r²SCAN predicts that Al solute at the hcp Ru (21-31) twin boundary (Ru-site substitution, solute areal density 3.21 nm⁻²) has a minimum Al-Ru distance of 2.41 angstrom, a Q_Bader of solute Al of 2.03 e and a Δδ_n (normal expansion, relative to clean GB) of -0.04 angstrom. r²SCAN predicts that Al substituting for Ru at the Σ3 (111)[1-10] symmetric tilt grain boundary in CsCl-type RuAl (6.49 solute atoms per nm²) has a minimum Al-Ru distance of 2.42 angstrom, a min. Al-Al interatomic distance, d_min of 2.66 angstrom, a Q_Bader of solute Al of 1.65 e and a Δδ_n (normal expansion, relative to clean GB) of 0.23 angstrom.